Q: What does ωB97M-V//ωB97X-D3(BJ) give for the reaction RuF2(CO)2⁺(g) → RuF2(CO)(g) + CO⁺(g) (remark: not checked against measurements)?
A: The dissociation energy D_0 is 6.39 eV.

Q: What does optB88-vdW//rev-vdW-DF2 give for cyclo[CCHCHCHCH] adsorbed on Rh(111) precovered with 3.0 I per nm² (simulation cell of 1.01 nm² in the surface plane) (remark: the same calculation in rev-vdW-DF2 missed its lab check on clean surfaces)?
A: The formation energy with CH4(g) and H2(g) as reference states is 5.00 eV and the adsorption energy difference from the bare surface (positive if weaker) is 0.10 eV.

Task: estimate the B3LYP-D4/C-PCM with no outer waters result for [MnCl3(H2O)3] in water (octahedral geometry, quintet state).
Answer: oxygen–hydrogen bond length for the most positive hydrogen 0.973 Å, zero-point energy 200.6 kJ/mol and CN_Mn 6

Q: What does DFT-PBEsol give for the Σ73 (981)[-111] symmetric tilt grain boundary in bcc W (remark: the same calculation in r2SCAN missed its lab check)?
A: The GB energy is 1.881 J/m².

Task: estimate the r2SCAN+rVV10 with PBEsol's Born charges and ε∞ result for Zr-alloyed CaTiO3 perovskite with 1 Zr on the Ti sublattice per 8 formula units (stress-free, space group P1, pseudocubic axes a ≤ b ≤ c, single domain at 0 K and fixed strain) (remark: this method missed its lab check; the cell is polar, so this may be a frozen ferroelectric's response; r2SCAN+rVV10 overestimates undoped CaTiO3's permittivity).
Answer: lowest principal static dielectric constant 114, intermediate principal static dielectric constant 127 and ε_static (largest eigenvalue) 175

Q: What does transition-state theory on rev-vdW-DF2//r2SCAN+rVV10 (no better than guessing on published processes) give for the initial uptake of tricarbonyl(cycloheptatriene)molybdenum after the inhibitor butanal (100 Pa; a layer with a one-molecule gap in each cell wherever it stays) on pristine TiN(100) against an amorphous Al2O3 surface carrying 7.2 OH groups per nm² (precursor gas at 10 Pa) (remark: this method missed its lab check on sticking probabilities; first steps on ideal surfaces, not a film's selectivity; one patch of a glass that a learned potential made; the limits are for a further step that takes 1 s or no time; the slab has a lower form; this approach missed its lab check on selectivity; uptake on Al2O3 is rough; uptake on TiN(100) is rough)?
A: The lower limit of log10 of the uptake rate on TiN(100) over that on Al2O3 at 150 °C is -16.2, the lower limit of log10 of the uptake rate on TiN(100) over that on Al2O3 at 250 °C is -13.2, the upper bound on log10(r_TiN(100)/r_Al2O3) at 150 °C is -15.0 and the upper bound on log10(r_TiN(100)/r_Al2O3) at 250 °C is -12.2.

Q: What does DFT-r2SCAN give for a Ga atom (neighbours O at 1.83, 1.90 and 1.90 Å; nearest metal Ga at 2.99 Å; 1.69 Å from the defect) with the most spin in its sphere at an O vacancy (charge +1; the missing O was bonded to 3 Ga; nearest metals Ga at 1.7 Å, Ga at 1.7 Å, Zn at 3.1 Å, Ga at 3.3 Å and Zn at 3.3 Å) in amorphous oxide with a metal composition of In:Ga:Zn = 1:3:2 (remark: not checked against measurements; a learned potential made the glass; this method's Ga and In couplings were 30 to 70% too small in two measured radicals; the isotropic part lacks core polarization; this form is never the stable one in HSE06)?
A: The a_iso for ⁶⁹Ga is 1953 MHz, the smallest-magnitude ⁶⁹Ga A-tensor principal value is 1885 MHz, the intermediate-magnitude principal value of the ⁶⁹Ga hyperfine tensor is 1887 MHz and the ⁶⁹Ga hyperfine principal value (largest in magnitude) is 2089 MHz.

Q: What does DFT-PBEsol give for the W solute atom at the (110) surface of cubic Mo (space group Im-3m, cubic) (W embedded in the topmost layer at the base of the step, replacing one Mo, W–W spacing 8.1 Å along the step, steps running along [1-11] between 11.5 Å terraces on non-reconstructed vicinal (5 4 -1))?
A: The height relative to the unrelaxed step edge is -2.18 Å, the lateral position relative to the bulk-terminated step edge (lower-terrace side positive) is 1.32 Å and the closest W-Mo contact is 2.63 Å.

Q: What does r2SCAN+rVV10 give for the band of the antisymmetric deformation of CH3 bonded to C (2 modes per cell) at the reacting site after the step Si-H* + Si(nPr)Cl3 → Si-Si(nPr)Cl2* + HCl on H/Si(100)-(2×1) at 1 ML coverage (one H on each dimerized Si) (lateral cell size 1.2 nm²) (remark: not checked against measurements; this method's intensities are noisy on Si and Ge, and weak ones by twofold or more; the product may have lower forms)?
A: The infrared intensity I⊥ (per cell, field perpendicular to the surface plane) is 4.7 km/mol.

Task: estimate the ωB97X-D3(BJ) result for gaseous CrOCl2⁻ (quartet, anion of: dichlorooxochromium).
Answer: internuclear separation R(Cr–O) 1.605 Å, centre-to-ligand Cr–Cl distance 2.274 Å, angle Cl-Cr-Cl 121 degrees and θ_Cl-Cr-O 120 degrees

Task: estimate the DFT-r2SCAN result for H interstitial near the amorphous HfO2/amorphous InGaZnO4 interface (host a-HfO2, depth from interface 2: 3.7 Å, bonded neighbors: 1 O at q = +1, 2 Hf at q = -1, Fermi level: VBM of a-InGaZnO4, reservoir: H2 molecules) (remark: one site in one model; not checked against measurements).
Answer: E_f (q = +1) -2.36 eV

Q: What does transition-state theory on r2SCAN+rVV10 give for the reaction Si-C + HF → Si-F + H-C of one molecule with one Si-C bond in organosilicate glass (SiCOH) with CH2 as a quarter of its bridges (modelled as Si32C16O48H32) (at one 1.86 Å bond picked for a low transition state, with the attacked Si bonded to 2 O and 2 C, and the leaving C to 2 H and 2 Si at angles of 105°, 106° and 126° to the bond) (remark: not checked against measurements; the glass is a bond-switching model; no tunnelling or back reaction)?
A: The log₁₀ A (pre-exponential factor A in s⁻¹, with zero-point correction, 900 °C) is 12.7.

Q: What does HSE06 on r2SCAN geometries give for an In atom (bonded to 5 O at 2.04 to 2.27 Å) in amorphous oxide with a metal composition of In:Ga:Zn = 3:1:2 (quenched, defect-free, sample ID 2) (remark: such values missed their lab check, which had only other elements; a learned potential made the glass; the sign means little, as η is near 1)?
A: The QCC C_Q for In-115 is 178 MHz.

Q: What does r2SCAN with semicore states give for an O atom (bonded to 3 In and 1 Ga at 1.88 to 2.43 Å) in amorphous In-Ga-Zn oxide (In:Ga:Zn = 2:2:1) (defect-free, quenched sample 7) (remark: such values missed their lab check; a learned potential made the glass)?
A: The nuclear quadrupole coupling constant C_Q of ¹⁷O is -3.21 MHz.

Q: What does a collision-limit estimate on ωB97M-V//PBE0-D3(BJ) give for the gas-phase reaction Ti(MeCp)Br3 → Ti(MeCp)Br2 + Br (remark: not checked against measurements; unsure, as CCSD(T) disagrees)?
A: The maximum possible log10 k∞ at 200 °C, k∞ in s⁻¹ is -10.7, the maximum possible log10 k∞ at 300 °C, k∞ in s⁻¹ is -5.8 and the maximum possible log10 k∞ at 400 °C, k∞ in s⁻¹ is -2.3.

Task: estimate the r2SCAN + transition-state theory with r2SCAN vibrations result for Pt2Si (space group I4/mmm) (0.2 at.% excess Pt) (remark: this method missed its lab check on diffusion in compounds; a lower path may exist).
Answer: diffusion activation energy Q in the c direction at 300 °C for net transport of entire formula units (not tracer diffusion) 3.13 eV, log10 Dc of whole formula units (Dc in cm²/s, net transport along c, not tracer) at 100 °C -43.4, log10 Dc of whole formula units (Dc in cm²/s, net transport along c, not tracer) at 300 °C -28.7, log10 Dc of whole formula units (Dc in cm²/s, net transport along c, not tracer) at 400 °C -24.6, D0,c(formula unit), net transport, not tracer 0.07 cm²/s and c-axis activation volume for net diffusive transport of whole formula units (not tracer diffusion) 0.56 atomic volumes